ZrCl4 in P2/c, No. 13 by DFT (r2SCAN) -> ΔHf -2.10 eV per atom [measured: formation enthalpy -980.5 kJ/mol (single crystal, 298 K)]
beta-KBH4 by HSE06+D3 -> ΔHf -0.45 eV per atom [measured: KBH4 (Fm-3m): formation enthalpy -227.4 kJ/mol (298 K)]